{"compound": "AlB3N3P", "space_group": "Pmm2, No. 25", "method": "PBEsol+D3(BJ)", "calculated VBM–CBM gap [eV]": 1.24}